DFT results

r²SCAN+rVV10 predicts that LaMgGeBr (R-3m, No. 166) has a hole mass (in the ab plane) of 1.6 m_e and a hole mass (along c) of 16 m_e. r²SCAN+rVV10 predicts that NaMgSnCl6 (P-31c, No. 163) has a hole mass (in the ab plane) of 11 m_e.